1. Nb$_{2}$Co$_{21}$B$_{6}$ (niobium cobalt boride) [Fm$\bar{3}$m, No. 225], (100) facet, outermost layer a half layer of Nb, subsurface B: r2SCAN meta-GGA workfunction 3.88 eV